Calculations on the Mg–Tl pair (neutral atoms, isolated) (classical trajectories on the repulsive branch of the lowest potential curve found, at the stated c.m. energy) with scalar-relativistic PBE0 (remark: not checked against measurements) yield a diffusion cross section at 100 eV of 4.07 Å², a diffusion cross section at 300 eV of 2.48 Å², a diffusion cross section at 1000 eV of 1.26 Å² and a diffusion cross section at 3000 eV of 0.630 Å². With scalar-relativistic ωB97M-V, we obtain for an isolated pair of neutral Mg and Tc atoms (lowest electronic state found, classical scattering by the repulsive part of the potential, by centre-of-mass energy) (remark: not checked against measurements) a diffusion cross section at 100 eV of 3.60 Å², a diffusion cross section at 300 eV of 2.09 Å², a diffusion cross section at 1000 eV of 1.01 Å² and a diffusion cross section at 3000 eV of 0.481 Å². With scalar-relativistic CCSD(T), we obtain for the Sc–Pd pair (neutral atoms, isolated) (classical trajectories on the repulsive branch of the lowest potential curve found, at the stated c.m. energy) (remark: not checked against measurements) a diffusion cross section at 100 eV of 3.82 Å², a diffusion cross section at 300 eV of 2.42 Å², a diffusion cross section at 1000 eV of 1.36 Å² and a diffusion cross section at 3000 eV of 0.689 Å². With scalar-relativistic PBE0, we obtain for the Cs–La pair (neutral atoms, isolated) (classical trajectories on the repulsive branch of the lowest potential curve found, at the stated c.m. energy) (remark: not checked against measurements) a diffusion cross section at 100 eV of 6.87 Å², a diffusion cross section at 300 eV of 4.13 Å², a diffusion cross section at 1000 eV of 2.19 Å² and a diffusion cross section at 3000 eV of 1.15 Å². With scalar-relativistic Hartree-Fock, we obtain for the Sr–Sn pair (neutral atoms, isolated) (classical trajectories on the repulsive branch of the lowest potential curve found, at the stated c.m. energy) (remark: not checked against measurements) a diffusion cross section at 100 eV of 5.53 Å², a diffusion cross section at 300 eV of 3.34 Å², a diffusion cross section at 1000 eV of 1.84 Å² and a diffusion cross section at 3000 eV of 0.968 Å². With scalar-relativistic LDA, we obtain for the Sc–Y pair (neutral atoms, isolated) (classical trajectories on the repulsive branch of the lowest potential curve found, at the stated c.m. energy) (remark: not checked against measurements) a diffusion cross section at 100 eV of 4.08 Å², a diffusion cross section at 300 eV of 2.49 Å², a diffusion cross section at 1000 eV of 1.28 Å² and a diffusion cross section at 3000 eV of 0.622 Å². With scalar-relativistic r2SCAN, we obtain for the In–Sb pair (neutral atoms, isolated) (classical trajectories on the repulsive branch of the lowest potential curve found, at the stated c.m. energy) (remark: not checked against measurements) a diffusion cross section at 100 eV of 5.44 Å², a diffusion cross section at 300 eV of 3.59 Å², a diffusion cross section at 1000 eV of 2.05 Å² and a diffusion cross section at 3000 eV of 1.11 Å². With scalar-relativistic r2SCAN, we obtain for an isolated pair of neutral Ti and Cu atoms (lowest electronic state found, classical scattering by the repulsive part of the potential, by centre-of-mass energy) (remark: not checked against measurements) a diffusion cross section at 100 eV of 3.18 Å², a diffusion cross section at 300 eV of 1.93 Å², a diffusion cross section at 1000 eV of 1.03 Å² and a diffusion cross section at 3000 eV of 0.531 Å². Calculations on the Ar–Ge pair (neutral atoms, isolated) (classical trajectories on the repulsive branch of the lowest potential curve found, at the stated c.m. energy) with scalar-relativistic PBE0 (remark: not checked against measurements) yield a diffusion cross section at 100 eV of 3.74 Å², a diffusion cross section at 300 eV of 2.12 Å², a diffusion cross section at 1000 eV of 1.06 Å² and a diffusion cross section at 3000 eV of 0.513 Å². Calculations on an isolated pair of neutral Au and Hg atoms (lowest electronic state found, classical scattering by the repulsive part of the potential, by centre-of-mass energy) with scalar-relativistic MP2 (remark: not checked against measurements; less sure, as one determinant describes the pair poorly) yield a diffusion cross section at 300 eV of 4.07 Å². Calculations on an isolated pair of neutral C and Te atoms (lowest electronic state found, classical scattering by the repulsive part of the potential, by centre-of-mass energy) with scalar-relativistic ωB97M-V (remark: not checked against measurements) yield a diffusion cross section at 100 eV of 2.99 Å², a diffusion cross section at 300 eV of 1.68 Å², a diffusion cross section at 1000 eV of 0.791 Å² and a diffusion cross section at 3000 eV of 0.341 Å². Calculations on the Xe–Ir pair (neutral atoms, isolated) (classical trajectories on the repulsive branch of the lowest potential curve found, at the stated c.m. energy) with scalar-relativistic ωB97M-V (remark: not checked against measurements) yield a diffusion cross section at 100 eV of 5.80 Å², a diffusion cross section at 300 eV of 3.85 Å², a diffusion cross section at 1000 eV of 2.23 Å² and a diffusion cross section at 3000 eV of 1.26 Å².